According to PBEsol on r2SCAN geometries, an extra Co atom in amorphous GeSe2 (charge 0, mean over cells) (remark: not checked against measurements; a learned potential made the glass; charge or spin leaves the guest in some cells; the guest binds to a flaw of the glass in some cells; an electronic state is unsure) has an E_m (10 Å, from lowest-energy site) of 1.84 eV.
According to optB88-vdW//rev-vdW-DF2, CH2CHCH2 adsorbed on Ir(111) precovered with 3.7 CH3C per nm² (1.61 nm² cell) (remark: the same calculation in rev-vdW-DF2 missed its lab check on clean surfaces) has a formation energy w.r.t. CH₄(g) + H₂(g) of 1.95 eV.
At the RPBE//r2SCAN+rVV10 level, the reaction O-H* + ZrCl4 → O-ZrCl3* + HCl (first ligand exchange) on hydroxylated monoclinic HfO2(001), with 7.6 bridging OH per nm² (slab area 1.06 nm² per cell) (remark: r2SCAN+rVV10 missed its lab check on barriers; a higher saddle may lie on the way; a lower path may exist) shows an E_a (from the adsorbed state) of 1.09 eV, an E(TS) − E(separated reactants) of 0.53 eV, a back-reaction barrier from the surface-bound products of 0.35 eV and an effective barrier with desorption included (largest climb from any state to a later one along the reaction path) of 1.09 eV.
At the transition-state theory on RPBE//r2SCAN+rVV10 level, the reaction SiMe3* → SiMe2* + Me* (further dissociation; following SiMe3(NMe2) → SiMe3* + NMe2*; the grafted Si is bonded to three W of the surface) on bare W(110) (1.13 nm² cell) (remark: not checked against measurements) shows a log10[k(100 °C)/s⁻¹] of 6.5, a log10[k(200 °C)/s⁻¹] of 7.9, a log10[k(300 °C)/s⁻¹] of 8.8 and a log10[k(400 °C)/s⁻¹] of 9.4.
According to transition-state theory on rev-vdW-DF2//r2SCAN+rVV10, tricarbonyl(trimethylenemethane)ruthenium adsorbed on a full inhibitor layer of butyltrihydroxysilane (bound by Si(nBu)(OH)3 + H* → SiC4H11O2* + H2O; 2.8 per nm²), less one molecule per cell, on amorphous SiO2 with 4.1 OH per nm² (1.45 nm² cell, gas at 10 Pa) (remark: not checked against measurements; one patch of a glass that a learned potential made; the slab has a lower form; with estimated vibrations) has a log₁₀ of the equilibrium fractional surface coverage of the undissociated molecule at 250 °C, reactions excluded of -9.1.
At the CCSD(T)//ωB97X-D3(BJ) level, the gas-phase protolysis Ni(CH2CHCH2)Cp + N2H4 → Ni(NH2NH)Cp + CH3CHCH2 (remark: the same calculation in ωB97M-V missed its lab check on transition metals' reaction enthalpies; a large T1 diagnostic) shows an enthalpy change from reactants to products at 298 K of 34.5 kJ mol⁻¹.
According to HSE06, Al,Ce-codoped polar orthorhombic (Pca2_1) HfO₂ with Al on 6.25% and Ce on 3.12% of the cation sites and compensating vacancies on 1.56% of the O sites (σ = 0, single SQS configuration, Hf₂₉Al₂CeO₆₃) (remark: not checked against measurements) has a VRH bulk modulus of 202 GPa and a shear modulus (Voigt–Reuss–Hill average) of 99 GPa.
According to r2SCAN-D4/SMD//B3LYP-D4 with no outer waters, the aqueous conversion of [Ge(OH)5]⁻ (trigonal bipyramidal, singlet) to [GeO(OH)3]⁻ (tetrahedral, singlet) (H₂O(l) used to balance the equation) (remark: not checked against measurements) has a standard Gibbs free energy change at 25 °C of 15.8 kJ mol⁻¹.
At the harmonic transition-state theory on rev-vdW-DF2 level, the bond-breaking step that turns adsorbed CH₃C(O)CHCCH into adsorbed CH₂C(O)CHCCH plus hydrogen adatom on Al/Ir-terminated IrAl(110) (remark: this method missed its lab check on barriers) shows a log10(k_1/s⁻¹), forward step, T = 200 °C of 3.9, a log10(k_1/s⁻¹), forward step, T = 300 °C of 5.4, a log10(k_1/s⁻¹), forward step, T = 400 °C of 6.4 and a log10 k_b (s⁻¹ per site, unit coverages) at 300 °C of 3.7.
At the PBEsol level, Lu-doped layered hexagonal GaN (8.33% of cation sites, layers held flat) (pinned to the wurtzite polymorph's (0001) surface mesh, biaxial in-plane strain of +3%, cation disorder from a single Ga₄₄Lu₄N₄₈ SQS) (remark: not checked against measurements) shows a ΔE relative to the wurtzite film of 354.2 meV per formula unit.
At the RPBE-D3//r2SCAN+rVV10 level, acetic acid adsorbed on bare Ge(100), with buckled dimers (p(2×2)) (coverage 0.78 × 10¹⁴ cm⁻², molecular state) (remark: the same calculation in r2SCAN+rVV10 missed its lab check) shows an adsorption energy (negative if bound) of -0.58 eV.
At the r2SCAN ΔSCF on r2SCAN+rVV10 geometries level, a surface Al atom (bonded to 6 Ni and 2 Al, and to N of the adsorbate; 0.2 Å above the adsorbate-free surface's top heavy atom) beside intact adsorbed HNMe2 on bare, unpassivated (110) NiAl (surface coverage 1.08 nm⁻²) (remark: its lab check passed, but had no case like this; its calibration, in a metal, may not carry over) shows an Al 2p3/2 BE (vs. E_F, one-point calibration to experiment) of 72.72 eV.
At the PBEsol level, the band of the bend of NH bonded to two Si (the lower in wavenumber of 2 such; 2 modes per cell) at the reacting site before the step N-H* + MoF6 → N-MoF5* + HF on β-Si₃N₄(0001) surface terminated with 6.0 NH₂ and 6.0 NH per nm² (supercell cross-section 1.5 nm²) (remark: not checked against measurements) shows an IR intensity per cell with the field normal to the surface of 59 km/mol.
At the transition-state theory on r2SCAN+rVV10 level, the reaction Ta(NMe2)5 → C10H29N5Ta* + H* (by C-H scission; Ta(NMe2)5 = pentakis(dimethylamido)tantalum) on Ru (0001), bare (1.01 nm² supercell, gas pressure 10 Pa) (remark: this method missed its lab check on sticking probabilities; with estimated vibrations) shows an Arrhenius activation energy of the reaction from the adsorbed state at 250 °C of 0.14 eV, a base-10 logarithm of the Arrhenius A factor for reaction from the adsorbed precursor state in s⁻¹ at 250 °C of 13.1, a base-10 logarithm of the unimolecular rate constant from the adsorbed state in s⁻¹ at 250 °C of 11.7, a log10 k_r (reverse reaction, k_r in s⁻¹) at 250 °C of 2.4 and a log10 γ (γ = reaction probability per collision) at 250 °C of 0.0.
According to CCSD(T)//PBE0-D3(BJ), the gas-phase reaction SiMe3(nBu) → SiMe3 + nBu has a bond dissociation enthalpy at 298 K of 371.9 kJ mol⁻¹.
According to ωB97M-V//ωB97X-D3(BJ), the gas-phase dissociative ionization e⁻ + EtCOMe → CH3CH2CO⁺ + CH3 + 2 e⁻ (parent molecule: 2-butanone) has a thermodynamic threshold (T = 0 K) of 10.31 eV.
At the r2SCAN+rVV10 level, one H2 molecule in glassy Nb₂O₅ (min.-energy site, 1 cell, d(center–nearest atom) = 2.43 Å in pristine glass, min. contact d(H···O) = 2.16 Å) (remark: not checked against measurements; a learned potential made the glass) shows a solution energy E_sol (gas-phase reference, negative = bound) of -0.16 eV and a zero-point energy (ZPE) contribution to the energy of solution of 0.12 eV.
At the RPBE//r2SCAN+rVV10 level, the reaction PhNMe2 → C8H10N* + H* (by C-H scission; PhNMe2 = N,N-dimethylaniline) on Cu (111), bare (simulation cell cross-section 0.88 nm²) (remark: not checked against measurements) shows an annealed-surface reaction energy, separated reactants to adsorbed products of 1.50 eV.
At the rev-vdW-DF2 level, CH₂CHC(C)O on Mo(321) shows a nearest surface Mo distance from adsorbate C of 2.15 Å, a nearest surface Mo distance from adsorbate O of 1.99 Å, a d_max(C-C) within the adsorbate of 1.47 Å, a C–O bond length in the adsorbate of 1.37 Å and a maximum C–H bond distance in the adsorbate of 1.11 Å.
At the r2SCAN level, an O atom (bonded to 1 In, 1 Ga and 1 Zn at 1.85 to 2.17 Å) in reduced-density amorphous InGaZnO₄ (ρ = 5.24 g cm⁻³) (non-defective cell, melt-quench realization 8) (remark: such values missed their lab check; a learned potential made the glass) shows a ¹⁷O quadrupolar coupling constant C_Q of 4.57 MHz and an EFG asymmetry parameter η of 0.40.
According to r2SCAN ΔSCF on r2SCAN+rVV10 geometries, an O atom (in a molecule with no bond to the surface; bonded to H and C; accepting an H bond from O, donating an H bond to O) of intact adsorbed EtOH on Si(100)(2×1) with 0.5 ML OH and 0.5 ML H paired on each dimer, with OH confined to one side of the row (surface coverage 0.85 nm⁻²) has a binding energy E_b of the oxygen 1s level with respect to the vacuum level of the surface without adsorbates (calibrated to one measured line) of 537.14 eV.
At the r2SCAN+rVV10 level, C₂H₆/O-terminated TiN(111), the O filling every site of the would-be next N layer (coverage 1.08 × 10¹⁴ cm⁻², molecular state) (remark: an idealized termination) shows a q_ads (Bader, net) of 0.00 e and an adsorbate-induced work-function shift, Δφ of -0.03 eV.
According to LAK on r2SCAN geometries, an O atom (bonded to 2 Ga and 1 Zn at 1.84 to 2.01 Å) in amorphous In-Ga-Zn-O (In:Ga:Zn = 1:3:6) (non-defective cell, melt-quench realization 1) (remark: such values missed their lab check; a learned potential made the glass) has a ¹⁷O quadrupolar coupling constant C_Q of 4.88 MHz.
At the r2SCAN+rVV10 on rescaled rev-vdW-DF2 geometries level, Ge_Ru in RuSi(110) (CsCl type, Ru/Si termination, depth 2.2 Å) (remark: the same calculation in rev-vdW-DF2 missed its lab check on pure metals; metastable, as a structure with a displaced host atom lies lower) shows an energy to replace one ruthenium atom with germanium using the elemental solids as reservoirs of 3.59 eV and an energy change on moving the impurity to this site from an equivalent site 4.2 Å below the surface of -1.02 eV.